Mn₃NiN [No. 115] by MACE-MPA-0 (machine-learned potential) (remark: doubtful) => heat of formation -0.23 eV atom⁻¹